Calculated properties

α-cristobalite SiO2(101) with a single-silanol density of 4.9 nm⁻², band of the bend of OH bonded to Si (mixed with the rock of CH3 bonded to N; antisymmetric N-C stretch of CH3 bonded to N; the higher in wavenumber of 2 such; one mode per cell) at the reacting site after the step O-SiMe3* + ZrCp(NMe2)3 → O-Zr(C5H5)(NMe2)2* + SiMe3(NMe2) (earlier: SiMe3(NMe2) binds at O-H and loses NMe2 as HNMe2), cell area 1.6 nm² / r2SCAN+rVV10 (remark: not checked against measurements; the product may have lower forms) / infrared intensity (per cell, field normal to the surface) 56 km/mol